L12 MnPt3 (Pm-3m)
functional: PBE
DOS within ~0.2 eV of EF: 0.802 states/eV per atom
spin polarization ratio near the Fermi energy: 22.35 %
single-crystal elastic constant C12: 174.0 GPa
single-crystal elastic constant C44: 111.1 GPa
maximum site-projected spin moment: 3.773 Bohr magnetons
experiment: ordered moment 3.6 μB (Cu3Au type, for Mn, 77 K, atomically ordered)